{"formula": "Hg4Cd30Te", "sg": "P3, no. 143", "xc": "r2SCAN+rVV10", "mass per unit volume [g/cm3]": 9.04, "energy relative to the most stable decomposition products [meV atom⁻¹]": 27, "cohesive energy (E_coh) [eV per atom]": 1.30, "electronic density of states at the Fermi level N(EF) [per eV per atom]": 0.23}
{"formula": "HgZn2BeTe4", "sg": "I-42m", "xc": "r²SCAN", "mass per unit volume [g/cm3]": 6.23, "energy relative to the most stable decomposition products [meV atom⁻¹]": 9, "cohesive energy (E_coh) [eV per atom]": 2.48}
{"formula": "Pt6Cu2B", "sg": "P-62m, no. 189", "xc": "r²SCAN", "mass per unit volume [g/cm3]": 17.78, "energy relative to the most stable decomposition products [meV atom⁻¹]": 99, "cohesive energy (E_coh) [eV per atom]": 5.44, "electronic density of states at the Fermi level N(EF) [per eV per atom]": 0.61}
{"formula": "Li2ThO3", "sg": "Cmmm, no. 65", "xc": "r²SCAN", "mass per unit volume [g/cm3]": 5.98, "energy relative to the most stable decomposition products [meV atom⁻¹]": 127, "cohesive energy (E_coh) [eV per atom]": 5.90}